Simulation summary

orthorhombic ordered Ba₀.₂₅Ca₀.₇₅Te in No. 65 | GGA-PBEsol | transverse speed of sound in a polycrystal: 2.182 km/s | elastic Debye temperature: 222.9 K
Sc4GeTe3 in Cmmm, Immm order with 42% unlike pairs | MACE-MPA-0 (machine-learned potential) | transverse speed of sound in a polycrystal: 2.691 km/s | elastic Debye temperature: 304.9 K
tetragonal MnNbRh₂ in No. 123 | GGA-PBEsol | transverse speed of sound in a polycrystal: 2.820 km/s | elastic Debye temperature: 387.8 K
AgFe2GaTe4 in P1 | PET-OMat-S (machine-learned potential) (remark: not the ground state) | transverse speed of sound in a polycrystal: 1.494 km/s | elastic Debye temperature: 161.1 K
trigonal Al₆AsNP₄ in No. 156 | r²SCAN | transverse speed of sound in a polycrystal: 3.717 km/s | elastic Debye temperature: 464.1 K
rhombohedral MgNi₉Y₂ in No. 160 | GGA-PBEsol | transverse speed of sound in a polycrystal: 2.971 km/s | elastic Debye temperature: 417.0 K
trigonal AcCoO₆Ru in No. 163 | PET-OMat-S (machine-learned potential) | transverse speed of sound in a polycrystal: 2.518 km/s | elastic Debye temperature: 355.1 K
hexagonal Fe₆Ge₆U in No. 191 | GGA-PBEsol | transverse speed of sound in a polycrystal: 2.676 km/s | elastic Debye temperature: 375.5 K
triclinic Cu₃O₈P₂ in No. 2 | GGA-PBEsol (remark: not the ground state) | transverse speed of sound in a polycrystal: 3.030 km/s | elastic Debye temperature: 449.7 K
tetragonal CoCuO₄ in No. 109, on the lattice of IrCuO4 | GGA-PBEsol | transverse speed of sound in a polycrystal: 3.086 km/s | elastic Debye temperature: 472.8 K
cubic AsS₂ in No. 205 | r2SCAN+D3(BJ) | transverse speed of sound in a polycrystal: 2.127 km/s | elastic Debye temperature: 269.1 K
monoclinic MgNi₂O₃ in No. 15 | rigid-ion Morse (force field) (remark: not the ground state) | transverse speed of sound in a polycrystal: 4.428 km/s | elastic Debye temperature: 696.0 K
triclinic In₃La₃S₄Se₂ in No. 1 | GGA-PBEsol | transverse speed of sound in a polycrystal: 1.588 km/s | elastic Debye temperature: 172.5 K
monoclinic Cd₆SSeTe₄ in No. 8 | r²SCAN | transverse speed of sound in a polycrystal: 1.386 km/s | elastic Debye temperature: 144.3 K
orthorhombic ordered Zn₀.₇₅Hg₀.₂₅Se in No. 42, Amm2 order | SevenNet-0 (machine-learned potential) | transverse speed of sound in a polycrystal: 1.732 km/s | elastic Debye temperature: 197.3 K
orthorhombic GaY in No. 63 | r²SCAN | transverse speed of sound in a polycrystal: 2.985 km/s | elastic Debye temperature: 341.4 K